Calculated properties

compound, space group, functional, remark, formation energy per atom [eV/atom]
BiLa4SSe2, Fmmm, SevenNet-l3i5 (machine-learned potential), -, -1.8
MgS3Se2Zn4, Imm2, r2SCAN+SOC, doubtful: it includes the strain energy of another functional's geometry, -1.0
BrN3O3Os, P6_3mc, rVV10, -, -0.2
Br2IIn, P6_3/mmc, DFT-LDA, doubtful: it includes the strain energy of another functional's geometry, -0.5